Simulation summary

Calculations on Pd diffusion via vacancies in TiC (space group Fm-3m, #225) (substituting for C, as a complex with a vacant C site) with RPBE on r²SCAN geometries (remark: not checked against measurements; activation energies built on it missed their lab check) yield a migration energy for three-dimensional diffusion of 2.49 eV and a highest transition-state energy among the impurity hops, referenced to the ground-state impurity–vacancy complex of 0.77 eV.
With r2SCAN meta-GGA, we obtain for the Hf (10-11) surface (space group P6<sub>3</sub>/mmc, #194) (surface relaxed with 1×1 periodicity, 17.0 Å slab terminated at a 2.02 Å interplanar gap, Hf lying 2.31 Å inward of the highest surface atom) (remark: r2SCAN probably overstates the clean faces' magnetism) a z − z<sub>bulk</sub> (z along the outward surface normal) of 0.02 Å, a lateral displacement relative to the bulk-terminated position of 0.03 Å, a Bader effective charge Q of 0.27 e, a minimum Hf-Hf distance of 3.087 Å and a magnetic moment on the atom of 0.01 μB.
With r2SCAN meta-GGA, we obtain for the Si–Cu complex (Si<sub>Hf</sub>–Cu<sub>i</sub>) in baddeleyite-type HfO<sub>2</sub> (in the q = -1 charge state) a Hf Bader charge (one atom, 3.1 Å from the defect center) of 2.62 e, a Hf Bader charge (one atom, 3.2 Å from the defect center) of 2.64 e, a Hf Bader charge (one atom, 3.3 Å from the defect center) of 2.64 e, a Hf Bader charge (one atom, 3.4 Å from the defect center) of 2.63 e, a Hf Bader charge (one atom, 3.8 Å from the defect center) of 2.63 e and an O Bader charge (one atom, 3.9 Å from the defect center) of -1.30 e.
With RPBE ΔSCF on r²SCAN+rVV10 geometries, we obtain for a surface W atom (bonded to H and 10 W; level with the adsorbate-free surface's top heavy atom; one of 7 alike) beside the adsorbed product of the step SiH2* → SiH* + H* (earlier: SiH4 dissociates at its bond to H, then the fragment gives H to the face) on bare W(110) slab (areal coverage of 0.88 per square nanometer) (remark: its lab check passed, but had no case like this; the product may have lower forms) a W 4f7/2 binding energy (referenced to the Fermi level, calibrated to one measured line) of 31.21 eV and a XPS chemical shift of W 4f7/2 from the substrate component of -0.18 eV.
Calculations on the gas-phase ligand-exchange reaction In(C<sub>2</sub>H<sub>5</sub>)(CH<sub>3</sub>)<sub>2</sub> + Zn(C<sub>2</sub>H<sub>5</sub>)<sub>2</sub> → In(C<sub>2</sub>H<sub>5</sub>)<sub>2</sub>(CH<sub>3</sub>) + Zn(C<sub>2</sub>H<sub>5</sub>)(CH<sub>3</sub>) with ωB97X-D3(BJ) yield a Δ<sub>r</sub>S(298 K, 1 bar) of -8.1 J/(mol K) and a ZPE contribution to the enthalpy of reaction of -0.3 kJ/mol.
With PBEsol ΔSCF on r²SCAN geometries, we obtain for the Cl–Ga complex (Cl<sub>O</sub>–Ga<sub>Al</sub>) in α-Al<sub>2</sub>O<sub>3</sub> (space group R-3c, #167) (charge -1, atom: Ga with 3 O at 2.04 to 2.16 Å and 1 Cl at 2.55 Å, part of the defect) (remark: such values missed their lab check, which had only other elements) a Ga 2p core-level shift with respect to Ga_Al in the 0 charge state of -2.31 eV.
Calculations on H<sub>2</sub>O<sub>2</sub> oxidation of the Si–H bond of the Si model cluster Si(SiH<sub>3</sub>)<sub>3</sub>–H in water (no supplementary explicit waters, 1 mol·L⁻¹ etchant, one-step oxidation pathway) with ωB97M-V/C-PCM//B3LYP-D4 (remark: this method missed its lab check) yield a free energy of the pre-reaction complex with respect to the isolated reactants at 25 °C of 31.7 kJ/mol and a Gibbs free energy of the product complex relative to the separated reactants at 25 °C of -384.4 kJ/mol.
With harmonic transition-state theory on r²SCAN+rVV10//rev-vdW-DF2, we obtain for CH<sub>3</sub>CH<sub>2</sub>I* dissociation to C<sub>2</sub>H<sub>5</sub>* + I* on Cl/Ru(0001) with 5.9 Cl atoms/nm² (in-plane cell area 1.02 nm²) (remark: the same calculation in rev-vdW-DF2 missed its lab check on clean surfaces' barriers) a log10(k<sub>f</sub>/s⁻¹) at 200 °C of 1.7, a log10(k<sub>f</sub>/s⁻¹) at 300 °C of 3.6, a log10(k<sub>f</sub>/s⁻¹) at 400 °C of 5.0 and a log10(k<sub>rev</sub>/s⁻¹) at 300 °C, per site at unit coverages of -4.2.
With harmonic transition-state theory on rev-vdW-DF2, we obtain for O<sub>3</sub>(ads) → O<sub>2</sub>(ads) + O(ads) on Rh(211) with 1.7 nm⁻² of preadsorbed hexafluoroacetylacetonate (1.78 nm² cell, hfac: hexafluoroacetylacetonate) (remark: this method missed its lab check on clean surfaces' barriers; it may split as it lands; the layer has a lower arrangement that the search missed; the search may have missed a lower arrangement of the layer) a log10(k<sub>f</sub>/s⁻¹) at 200 °C of 12.7, a log10(k<sub>f</sub>/s⁻¹) at 300 °C of 12.7 and a log10(k<sub>f</sub>/s⁻¹) at 400 °C of 12.7.
With r2SCAN meta-GGA, we obtain for a Ga atom (bonded to 4 O; 2.98 Å from the defect) at interstitial H (charge -1; as H on metal; nearest metals In at 1.8 Å, In at 2.0 Å, Ga at 2.7 Å, Ga at 2.9 Å and Ga at 3.0 Å) in a-InGaO (In:Ga = 1:2) (remark: not checked against measurements; a learned potential made the glass; usually not the lowest form at this charge; without the cell's charged background, about 0.2 eV higher per unit of positive charge; with the core hole its sign may differ) a Ga 1s XPS binding energy shift (initial-state approximation) referenced to the mean of all Ga sites in the defect-free film of -0.11 eV and an initial-state contribution to the Ga 1s binding energy shift, referenced to the same atom with no defect present of 0.10 eV.
With rev-vdW-DF2 on r²SCAN+rVV10 geometries, we obtain for the reaction Si-N + H2S → Si-SH + H-N of one molecule with one Si-N bond in amorphous-phase Si<sub>2</sub>N<sub>2</sub>O (lowest value found among bonds of this type) (remark: the same calculation in r2SCAN+rVV10 missed its lab check on reaction energies; a learned potential made the glass) a ΔE<sub>rxn</sub> (vs. free molecule + empty glass, negative = favourable) of -0.54 eV.
Calculations on an O atom (bonded to 2 In and 1 Ga; to 2 In and 2 Ga without the defect; 3.14 Å from the defect) at an O vacancy (charge +2; the missing O was bonded to 1 In, 2 Ga and 1 Zn; nearest metals Zn at 2.4 Å, Ga at 2.5 Å, In at 2.8 Å, Ga at 2.9 Å and Ga at 3.5 Å) in amorphous In-Ga-Zn-O (In:Ga:Zn = 3:2:1) with LAK on r²SCAN geometries (remark: such values missed their lab check; a learned potential made the glass) yield a NQCC C_Q for ¹⁷O of 3.17 MHz.
Calculations on an O atom (bonded to 2 Ga and 1 Zn; 3.17 Å from the defect) at an O vacancy (charge 0; the missing O was bonded to 2 Ga and 1 Zn; nearest metals Ga at 1.3 Å, Zn at 1.8 Å, Ga at 2.4 Å, Ga at 2.9 Å and Zn at 3.5 Å) in a-GaZnO (Ga:Zn = 5:1) with LAK on r²SCAN geometries (remark: such values missed their lab check; a learned potential made the glass) yield a NQCC C_Q for ¹⁷O of 4.73 MHz.
With r²SCAN+rVV10 on rescaled r²SCAN geometries, we obtain for Ar migration by the interstitial mechanism in PtAl2 (space group Fm-3m) (at rest Ar takes a site of Pt and pushes that atom out) (remark: not checked against measurements; the lowest interstitial has a host atom off its site, which may take a high barrier to reach; in the undisturbed crystal it would dissolve less, bind to vacancies much more strongly and perhaps move faster; reaching this path from the most stable site may cost more) an activation barrier for 3D migration neglecting zero-point vibrational energy of 1.74 eV.
With PBE0-D3(BJ)//ωB97X-D3(BJ), we obtain for the gas-phase dissociation Pt(vtms)(CO)2 → Pt(CO)2 + SiMe3(vinyl) (vtms: vinyltrimethylsilane) (remark: not checked against measurements) a BDE at 0 K of 1.40 eV.
With r2SCAN meta-GGA, we obtain for an NbOI2-type monolayer of TiOCl2 (in a form with no polar shift, on the polar form's lattice) (remark: not checked against measurements) an energy difference ΔE (this structure minus the polar one) of 267.60 meV per 8-atom cell.